Computed values

r²SCAN gives Ca₂NiCuAs₂ (#187) a field gradient Vzz (Ca) of -0.68 ×10²¹ V/m², a field gradient's asymmetry (Ca) of 0.00, a quadrupole coupling size (Ca) of 0.672 MHz, a highest NQR line (Ca) of 0.144 MHz, a field gradient Vzz (Cu) of 8.61 ×10²¹ V/m² and a field gradient's asymmetry (Cu) of 0.00.
r²SCAN predicts that WPtCu (P4/nmm) has a bulk modulus of 242 GPa.
r²SCAN predicts that LaNi6Si4 (P-6m2) has a nearest neighbours (Ni–Si) of 2.32 Å and a nearest neighbours (La–Si) of 2.99 Å.
r²SCAN gives MnPt₅ (#123) a volume of 15.1 Å³ per atom.